Simulation summary

Ge3Br2I4 (space group P-3m1) was studied in optB88-vdW, where its ΔE_f equals -0.78 eV per atom.
Within SCAN, Zr3GeO8 (space group Amm2) (remark: doubtful: it includes the strain energy of another functional's geometry) is found to have a ΔE_f of -3.21 eV per atom.
Ba2H3NS6 (space group P-62m) was studied in r2SCAN, where its ΔE_f equals -0.76 eV per atom.
Within LDA, LaScInBiO6 (space group Pm) (remark: doubtful: it includes the strain energy of another functional's geometry) is found to have a ΔE_f of -2.51 eV per atom.
Ba3Ni4Si16 (space group I4/mmm) was studied in PBE, where its ΔE_f equals -0.26 eV per atom.
TiNbAl4 (space group Amm2) was studied in PET-MAD-S 1.6 (machine-learned potential), where its ΔE_f equals -0.44 eV per atom.
Within LAK, SnSi4CGe4 (space group R3m) (remark: doubtful: it includes the strain energy of another functional's geometry) is found to have a ΔE_f of 0.37 eV per atom.
Ag6InAuS4 (space group R-3) was studied in PBE (remark: doubtful: it includes the strain energy of another functional's geometry), where its ΔE_f equals 0.05 eV per atom.
Within PBE, AgAsSe2 (space group R-3m) (remark: doubtful: it includes the strain energy of another functional's geometry) is found to have a ΔE_f of -0.06 eV per atom. In the lab, AgAsSe2 (phase not stated) shows a formation enthalpy of -54.4 kJ/mol (298 K, EMF).
Within r2SCAN+rVV10, NiIn4 (space group I4/mmm) (remark: doubtful: it includes the strain energy of another functional's geometry) is found to have a ΔE_f of -0.01 eV per atom.
Within PET-OMat-S+D3(BJ) (machine-learned potential), ZrWAg2S4 (space group P3m1) is found to have a ΔE_f of -0.71 eV per atom.
Within LDA, Ge2Y2Te5 (space group P-3m1) is found to have a ΔE_f of -0.79 eV per atom.
Within PBEsol, PdPt3Se3Te (space group Pm) is found to have a ΔE_f of -0.23 eV per atom.
Within revPBE, NiCdGe8 (space group C222) is found to have a ΔE_f of 0.18 eV per atom.
Within SevenNet-0 (machine-learned potential), Nd2S3 (space group P-3m1) is found to have a ΔE_f of -2.00 eV per atom. When Nd2S3 (phase not stated) is measured, the formation enthalpy is -1154.8 kJ/mol, or -2.3937 eV/atom (298 K).
ordered Ge0.25Si0.75O2 (space group P312) was studied in r2SCAN, where its ΔE_f equals -2.71 eV per atom.
Within PBE, Sr2TiSnO6 (space group Pmm2) is found to have a ΔE_f of -2.66 eV per atom.
WP (space group P-6m2) was studied in PBE, where its ΔE_f equals -0.41 eV per atom.
Within revTPSS, ZnPb2SnO5 (space group P3m1) (remark: doubtful: it includes the strain energy of another functional's geometry) is found to have a ΔE_f of -1.13 eV per atom.
Within PBE, PbZn3S4 (space group R3m) (remark: doubtful: it includes the strain energy of another functional's geometry) is found to have a ΔE_f of -0.65 eV per atom.
GeSnO3 (space group Amm2) was studied in RPBE (remark: doubtful: it includes the strain energy of another functional's geometry), where its ΔE_f equals -1.03 eV per atom.
Within PBE, ordered K0.5Li0.5BiO3 (space group R3) (remark: doubtful: it includes the strain energy of another functional's geometry) is found to have a ΔE_f of -1.00 eV per atom.
Within TPSS, epsilon-FeSi-type NiSi (remark: doubtful: it includes the strain energy of another functional's geometry) is found to have a ΔE_f of -0.46 eV per atom. As measured, NiSi (Pnma) has a formation enthalpy of -20.6 kcal/mol (298 K).
Within PBEsol, ordered Na0.5Li0.5TaS3 (space group Cmmm) is found to have a ΔE_f of -0.93 eV per atom.
Within r2SCAN, B2NAs (space group P3m1) is found to have a ΔE_f of 0.12 eV per atom.
ordered Sn0.5Ge0.5C6 (space group R3m) was studied in AM05, where its ΔE_f equals 0.86 eV per atom.
ordered Ge0.8Sn0.2 (space group C2/m) was studied in PET-OMAD-S (machine-learned potential), where its ΔE_f equals 0.03 eV per atom.
Within PBEsol+D3(BJ), GaIn2Sb3 (space group Cc) (remark: doubtful: it includes the strain energy of another functional's geometry) is found to have a ΔE_f of -0.02 eV per atom.
Within PBEsol, GeSn4C5 (space group R3m) is found to have a ΔE_f of 0.89 eV per atom.
PtWO4 (space group P2/c) was studied in PBEsol (remark: doubtful: it includes the strain energy of another functional's geometry), where its ΔE_f equals -1.30 eV per atom.
ordered GeS0.4Se0.2Te0.4 (space group I4mm) was studied in optB88-vdW, where its ΔE_f equals -0.24 eV per atom.
Within SCAN, In2AlNSb2 (space group I-4m2) (remark: doubtful: it includes the strain energy of another functional's geometry) is found to have a ΔE_f of 0.10 eV per atom.